First-principles data

Formula	Functional	Remark	Electron Schottky barrier [eV]	Hole Schottky barrier [eV]
AlN(10-10) contacted by V3Pd	r2SCAN with HSE06 band edges	this method failed its lab check	2.53	3.08
NiSi(001) (Pnma)/BaNiF6(11-20) (R-3m) interface	r2SCAN+rVV10 with HSE06 band edges	this method failed a lab check: a barrier's change between two metals on one substrate	0.51	3.47